DFT results

Crystal & Space group & Case & Method & Result \\
\hline
ruthenium & P6$_3$/mmc & ordered alloy with V substituting for 1 of 16 Ru atoms, neutral Ru15V cell of symmetry P-6m2 & RPBE & average cell edge a reduced to the host unit cell 2.732 Å; average c-axis length normalized to the host unit cell 4.315 Å \\
molybdenum & Im-3m & ordered alloy with Ge substituting for 1 of 16 Mo atoms, neutral Mo15Ge cell of symmetry Pm-3m & RPBE & average cell edge a reduced to the host unit cell 3.171 Å \\
Ge & Fd-3m & ordered alloy with Bi on 1 of 16 Ge sites, neutral Ge15Bi cell of symmetry F-43m & DFT (PBEsol) & average cell edge a reduced to the host unit cell 5.780 Å \\
W & Im-3m & ordered alloy with Pt on 1 of 16 W sites, neutral W15Pt cell of symmetry Pm-3m & DFT (r2SCAN) & average cell edge a reduced to the host unit cell 3.166 Å \\
indium phosphide & F-43m & ordered alloy with Bi substituting for 1 of 8 P atoms, neutral In8P7Bi cell of symmetry F-43m & RPBE & average cell edge a reduced to the host unit cell 6.133 Å \\
aluminum nitride & P6$_3$mc & ordered alloy with Be substituting for 1 of 8 Al atoms, wurtzite structure, neutral Al7BeN8 cell of symmetry P3m1 & RPBE & average cell edge a reduced to the host unit cell 3.129 Å; average c-axis length normalized to the host unit cell 5.039 Å \\
gallium arsenide & F-43m & ordered alloy with Bi substituting for 1 of 8 As atoms, neutral Ga8As7Bi cell of symmetry F-43m & DFT (PBEsol) & average cell edge a reduced to the host unit cell 5.747 Å \\